{"formula": "W18O49", "sg": "P2/m", "xc": "r²SCAN+U+rVV10", "enthalpy of formation [eV per atom]": -2.16, "experiment": "formation enthalpy -13800 kJ/mol (monoclinic)"}
{"formula": "MgCdZn2Se4 (magnesium cadmium zinc selenide)", "sg": "I-42m", "case": "(110) facet", "xc": "r²SCAN+rVV10", "remark": "from the mean of two faces 0.3 eV apart", "χ (semilocal DFT) [eV]": 4.21, "ionisation energy I at the semilocal level [eV]": 6.12}
{"formula": "Sn2O3 (tin oxide)", "sg": "R-3", "case": "neutral O vacancy", "xc": "hybrid DFT (HSE06)", "vacancy-induced Δμ_tot [μB]": 0.00}
{"formula": "ordered In0.875Al0.125Bi", "sg": "F-43m", "xc": "hybrid DFT (HSE06)", "computed electronic band gap [eV]": 0.00}
{"formula": "H-type La2Si2O7", "sg": "P-1", "case": "(100) surface", "xc": "DFT (r2SCAN)", "IP [eV]": 6.94}
{"formula": "SmSI (0001) surface", "sg": "R-3m", "xc": "r²SCAN+rVV10", "remark": "4f levels left out", "χ (semilocal DFT) [eV]": 3.71, "ionisation energy I at the semilocal level [eV]": 6.39}
{"formula": "ordered Hf0.5Zr0.5Os", "sg": "Fm-3m", "xc": "DFT (r2SCAN)", "ρ [g/cc]": 15.60, "E_compound − E_competing phases [meV/atom]": 2, "crystal binding energy relative to isolated atoms [eV per atom]": 7.77, "DOS at the Fermi level [per eV per atom]": 0.14}
{"formula": "Ca2NiTeO6", "sg": "P21/c", "case": "(011) surface", "xc": "r²SCAN+U+rVV10", "remark": "about 1.0 eV more on a face of like energy", "χ (semilocal DFT) [eV]": 2.23, "ionisation energy I at the semilocal level [eV]": 5.52}
{"formula": "intermetallic Co13Ir2", "sg": "P-1", "case": "interstitial B atom", "xc": "DFT (r2SCAN)", "single-atom boron binding energy in the host [eV]": -0.83, "relaxation volume Ω_rel of an interstitial boron atom [Å3]": 4.4, "ΔM_tot of the cell on adding one B atom [μB]": -1.7}
{"formula": "Ir3Si5 (iridium silicide)", "sg": "P2_1/c", "case": "Fe at the Ir position", "xc": "the study of a defect (r²SCAN, against HSE06's band edges)", "energy of formation of the defect with the Fermi energy at the gap centre, in the growth limit that favours it [eV]": 0.13}
{"formula": "Sb(SeO4)F3", "sg": "P2_12_12_1", "xc": "HSE06+D3", "computed electronic band gap [eV]": 4.64}
{"formula": "γ-Ni31Si12", "xc": "DFT (r2SCAN)", "bulk elastic modulus [GPa]": 223}
{"formula": "CsMo3S3 (cesium molybdenum sulfide)", "sg": "P6_3/m", "case": "(31-40) facet", "xc": "DFT (r2SCAN)", "surface energy per unit area [J/m2]": 0.25}
{"formula": "Ba5GeTa36O96", "sg": "C2", "xc": "hybrid DFT (HSE06)", "computed electronic band gap E_g with SOC included [eV]": 3.25}
{"formula": "intermetallic Lu3Pd4 (41-50) surface", "sg": "R-3", "xc": "r²SCAN+rVV10", "surface energy per unit area [J/m2]": 1.65}
{"formula": "intermetallic PaHfTc2 (311) surface", "sg": "Fm-3m", "xc": "r²SCAN+rVV10", "work function Φ [eV]": 3.32}